Calculated properties

With HSEsol, we obtain for the (11-20) surface of BaCa2Br6 (P-31m) (14.7 Å film) an EA of 2.37 eV.
With GGA-PBEsol, we obtain for the (100) surface of CdHg4S2Se3 (I-4m2) (4.3 Å film) an EA of 4.16 eV.
Calculations on RbZnI3(001) surface (C2/m) (17.5 Å thick) with HSEsol yield an EA of 2.36 eV.
Calculations on Sr2CdTeO6(010) surface (C2/m) (11.5 Å thick) with r2SCAN+D4 yield an EA of 4.37 eV.
Calculations on a neutral Y-site vacancy (VY) in a sheet of YFBr2 (cell size N_atoms = 36) with HSE yield an EA of 6.60 eV.
With GGA-PBEsol, we obtain for a nanosheet of AgCoCl3 an EA of 5.68 eV.
With HSE, we obtain for the (010) surface of ScNb2O6 (P21/c) (9.5 Å film) an EA of 3.83 eV.
With LDA, we obtain for the (11-20) surface of AlGeP (P3m1) (9.8 Å film) an EA of 4.76 eV.
Calculations on Ba2AuSb(110) surface (Fm-3m) (5.7 Å thick) with HISS yield an EA of 2.33 eV.
Calculations on the (001) surface of YbBr2 (Pbcn) (10.8 Å film) with GGA-PBEsol yield an EA of 2.98 eV.
With vdW-DF3-opt2, we obtain for a nanosheet of CoSBr (C2/m) (2-layer-thick film) an EA of 5.11 eV.
Calculations on CaZrP2(11-20) surface (R3m) (9.4 Å thick) with r2SCAN+SOC yield an EA of 3.87 eV.
When GaP (F-43m) is measured, the electron affinity is 4 eV (300 K). Calculations on gallium phosphide(001) surface (P42/mnm) (5.8 Å thick) with SCAN+rVV10 yield an EA of 4.80 eV.
Calculations on Ca2LuSbO6(11-20) surface (R-3) (11.4 Å thick) with PBEsol+D3 yield an EA of 3.17 eV.
Calculations on BaAu2SnS4(010) surface (I222) (7.7 Å thick) with MS0 yield an EA of 3.97 eV.
With r2SCAN+rVV10, we obtain for LaO2(100) surface (Immm) (11.1 Å thick) an EA of 2.06 eV.
With PBEsol+D3(BJ), we obtain for a sheet of Bi5SbS3Te6 (remark: doubtful) an EA of 4.29 eV.
Calculations on a slab model of the (100) surface of Rb2NbO3F (roughly 10 angstroms thick) with GGA-PBEsol yield an EA of 3.24 eV.
With TASK, we obtain for the (100) surface of Sc2InN3 (P4/nmm) (9.6 Å film) an EA of 2.70 eV.
With HSE12, we obtain for vanadium(III) oxyfluoride(001) surface (P41212) (7.6 Å thick) (remark: doubtful: this k-mesh is coarse for a metal) an EA of 2.67 eV.
Experiment gives HfO2 (phase not stated) an electron affinity of 2.5 eV. With PBE0@PBE, we obtain for t-hafnium oxide(100) surface (8.9 Å thick) an EA of 1.04 eV.
With optPBE-vdW, we obtain for Ca3Sc2HfAs6(010) surface (C2/m) (11.8 Å thick) an EA of 3.84 eV.
With HISS+SOC, we obtain for ordered CdS0.75Te0.25(010) surface (Cm) (4.2 Å thick) an EA of 3.22 eV.
With HSEsol, we obtain for the (001) surface of Sr5Se4Te (I4/m) (6.3 Å film) an EA of 1.99 eV.